[WC] Cd4BeSe5 (I-4): theoretical band gap Eg = 0.85 eV